Computed values

hafnium copper silicide (HfCu2Si2) (#139), (100) surface, 7.4 Å thick film
functional: rev-vdW-DF2
density of states within about 0.2 eV of the Fermi level: 0.532 states/eV per atom

Mn3Ga2Al2 intermetallic (#12), (100) surface, 8.1 Å thick film
functional: HSE06
density of states within about 0.2 eV of the Fermi level: 0.465 states/eV per atom
spin polarisation near the Fermi level: -30.65 %
largest spin moment on one atom: 4.114 μB

Pd2Au2Ag3 (C2/m)
functional: r2SCAN
density of states within about 0.2 eV of the Fermi level: 0.287 states/eV per atom

NbV6Mo2 intermetallic, (001)-oriented film, thickness: approx. 9 Å, indexing: ordered cell, substitution: Ta for outermost V
functional: HSE06
density of states within about 0.2 eV of the Fermi level: 0.976 states/eV per atom

Ti3Ni3GeSi2, (10-10) film, about 10 Å thick (on the ordered crystal's own axes), with Pb for the outermost Si
functional: HSE06
density of states within about 0.2 eV of the Fermi level: 0.458 states/eV per atom

Fe6Ga2Al intermetallic (#12), (100) surface, 7.9 Å thick film
functional: r2SCAN
remark: doubtful: the cells may differ in a second way, such as a distortion that only some of them made, so their differences needn't come from the stated change
density of states within about 0.2 eV of the Fermi level: 0.433 states/eV per atom
spin polarisation near the Fermi level: -30.34 %

barium tin nitride (Ba3SnN) (#194), (11-20) surface, 7.6 Å thick film
functional: PBEsol
density of states within about 0.2 eV of the Fermi level: 0.948 states/eV per atom

HfTa2Al2 intermetallic (#127)
functional: rMS-RPBEl
density of states within about 0.2 eV of the Fermi level: 0.523 states/eV per atom

CoPdNi2 intermetallic (#119), (100) surface, 3.6 Å thick film
functional: HSE06
remark: doubtful: the cells may be in different spin or electronic states, so their differences needn't come from the stated change
density of states within about 0.2 eV of the Fermi level: 0.225 states/eV per atom
spin polarisation near the Fermi level: -1.21 %
largest spin moment on one atom: 2.418 μB

tantalum niobium tungsten carbide (Ta2NbWC4) (#160)
functional: r²SCAN+SOC
density of states within about 0.2 eV of the Fermi level: 0.334 states/eV per atom

BaInTeO6 (P312), (11-20) surface, 5.5 Å film
functional: PBEsol
density of states within about 0.2 eV of the Fermi level: 1.276 states/eV per atom

Ta5Mo intermetallic (#164)
functional: OFR2
density of states within about 0.2 eV of the Fermi level: 1.111 states/eV per atom